DFT results

Task: estimate the r2SCAN+rVV10 result for orthorhombic Nb2PSe10 in P21212.
Answer: energy above hull 0.0 meV/atom, cohesive energy 3.91 eV/atom and density 4.52 g/cm³

Task: estimate the r²SCAN result for monoclinic ZrB12H12 in C2/c.
Answer: energy above hull 19 meV/atom, cohesive energy 4.52 eV/atom and density 1.61 g/cm³